Simulation summary

At the PET-MAD-S 1.6 (machine-learned potential) level, Al4CuPtZr2 (Amm2, #38) shows a lowest optical phonon at the zone centre (negative if imaginary) of 108.9 cm⁻¹.